{"formula": "ZrTiS4", "sg": "P-3m1", "case": "+3.6% shear strain between [0001] and [1-100]", "xc": "MACE-MPA-0+D3(BJ) (machine-learned potential)", "energy relative to the unstrained cell [meV/atom]": 0.592, "shear stress [GPa]": 0.259}
{"formula": "rutile titania", "case": "+1% biaxial strain in the (001) plane", "xc": "LDA", "energy relative to the unstrained cell [meV/atom]": 2.252, "mean in-plane stress, positive in tension [GPa]": 3.898}
{"formula": "Li2NbSe2", "sg": "P-4m2", "case": "+1.6% biaxial strain in the (001) plane", "xc": "MACE-MPA-0 (machine-learned potential)", "remark": "doubtful: it relaxed to a cell whose proportions differ from the given one's by over 8%", "energy relative to the unstrained cell [meV/atom]": 1.380, "mean in-plane stress, positive in tension [GPa]": 0.655}
{"formula": "Cd2GeSiO6", "sg": "R3", "case": "+2.4% uniaxial strain along [0001], other dimensions held", "xc": "PBEsol", "energy relative to the unstrained cell [meV/atom]": 4.609, "uniaxial stress, positive in tension [GPa]": 5.536}
{"formula": "Cd5S2SeTe2", "sg": "I-4m2", "case": "+1.2% uniaxial strain along [001]", "xc": "AM05", "energy relative to the unstrained cell [meV/atom]": 0.320, "uniaxial stress, positive in tension [GPa]": 0.295}
{"formula": "Co3Ni2Si10", "sg": "C2/m", "case": "-2% uniaxial strain along [100]", "xc": "PET-OMat-S (machine-learned potential)", "energy relative to the unstrained cell [meV/atom]": 2.868, "uniaxial stress, positive in tension [GPa]": -3.589}
{"formula": "Al2SeS", "case": "2D slab, +1.5% biaxial strain in its plane", "xc": "PET-MAD-S 1.6 (machine-learned potential)", "energy relative to the unstrained cell [meV/atom]": 4.492, "mean in-plane stress, positive in tension [N/m]": 1.591}
{"formula": "Co3O4 (tricobalt tetraoxide)", "sg": "Fd-3m", "case": "-2.25% biaxial strain in the (111) plane, other dimensions held", "xc": "SevenNet-l3i5 (machine-learned potential)", "remark": "not the ground state", "energy relative to the unstrained cell [meV/atom]": 18.68, "mean in-plane stress, positive in tension [GPa]": -16.46}